Calculated properties

Within r²SCAN+rVV10, Cu2CdSnTeS3 in Cm, no. 8 is found to have a formation energy per atom of -0.43 eV atom⁻¹.
Within r²SCAN+U, Cu3Co3Te2O12 in I2_13, no. 199 is found to have a formation energy per atom of -1.13 eV atom⁻¹.
SrAg2SiSe4 in I222, no. 23 was studied in HSE06 hybrid DFT, where its formation energy per atom equals -0.87 eV atom⁻¹.
CsGaP in Immm, no. 71 was studied in r2SCAN meta-GGA, where its formation energy per atom equals -0.49 eV atom⁻¹.